crystal	case	method	remark	result
vacancy-containing ZrO2, antipolar o-phase (Pbca), 3.12% of O lattice sites unoccupied without compensation	coherent with the polar phase's (001) plane at +2% biaxial strain, in its own energetically preferred orientation, Zr32O62 simulation cell	r²SCAN+rVV10	-	effective coordination number around Zr 6.5; average bond length lav of Zr 2.160 angstrom; effective coordination number around O 3.4; average bond length lav of O 2.158 angstrom
perovskite-type BaZrO3 co-doped on the Zr sublattice with 1 Ga and 1 Ta per 8 formula units	space group P4/m, lowest-energy configuration sampled, fully relaxed at zero pressure	r²SCAN+rVV10	not checked against measurements; its symmetry isn't settled	effective number of nearest neighbors around Zr 6; maximum Zr displacement from the ideal position 0.00 angstrom; mean distance between tantalum and its coordinating neighbours 2.000 angstrom; shortest Ta–ligand distance 1.993 angstrom; effective number of nearest neighbors around Ta 6; maximum Ta displacement from the ideal position 0.00 angstrom